Computed values

With GW (G₀W₀@r2SCAN), we obtain for SnSi3O8 (No. 65) (on the lattice of GeSi3O8) a theoretical smallest valence-to-conduction band gap at the same k-point of 7.657 eV. With r2SCAN meta-GGA, we obtain for SrCu2O4 (No. 88) an electron effective mass m* of 6.12 m_0. With vdW-DF2, we obtain for BiSbO4 (No. 88) a theoretical electronic band gap of 1.81 eV. Calculations on Sr2TlInBr5Cl (No. 1) with optB88-vdW yield a theoretical electronic band gap of 3.52 eV. Calculations on Gd3ScO (Pm-3m) with PBEsol+SOC (remark: not the ground state) yield a magnetic moment per atom of 4.29 μB/atom. With r2SCAN meta-GGA, we obtain for ZnTlAlSeS2Te (No. 1) an electron effective mass m* of 0.22 m_0. Calculations on InGa4As4P (No. 44) with DFT (PBEsol) yield a lowest q = 0 optical phonon frequency ν_opt (minus sign if imaginary) of 47.66 1/cm, an orientation-averaged phonon thermal conductivity at 300 K of 16.09 W/m-K and an isotopically pure lattice thermal conductivity κ_pure at 300 K, averaged over x, y and z of 16.25 W/m-K. With EAM (force field), we obtain for MoPd3 (I4/mmm) (remark: without LO-TO splitting) a top zone-centre optical mode of 202 1/cm. With DFT (PBEsol), we obtain for CuAgCdSiTe4 (No. 82) (remark: doubtful: the gap is so narrow that the bands may be inverted) a hole conductivity effective mass (directional harmonic mean) of 0.115 m_0. With HSE06 hybrid DFT, we obtain for AlInO2 (No. 107) (+2% uniaxial strain along [110]) a theoretical smallest valence-to-conduction band gap at the same k-point of 3.334 eV. Calculations on Ti4W (I4/m) with HSE06 hybrid DFT yield a theoretical electronic band gap of 0.00 eV. With rVV10, we obtain for Sn3S4Se2 (No. 12) (-4.5% uniaxial strain along [010]) a lowest q = 0 optical phonon frequency ν_opt (minus sign if imaginary) of 43.93 1/cm.